Computed values

* reaction Al(CH3CH(CH2)CH3)3* → Al(CH3CH(CH2)CH3)2* + CH3CH(CH2)CH3* on Al/Sc-terminated Al3Sc(111) precovered with 15.3 Al per nm², 2.03 nm² surface supercell: r2SCAN+rVV10//rev-vdW-DF2 (remark: the same calculation in rev-vdW-DF2 missed its lab check on clean surfaces' barriers; the surface itself rearranges; the layer rearranges into a higher form than its reference, and a lower one may exist; no saddle, as the path falls straight to the products; the top lies below the separated reactants or products) highest energy on the proposed pathway, relative to the vapour-phase reactant -1.21 eV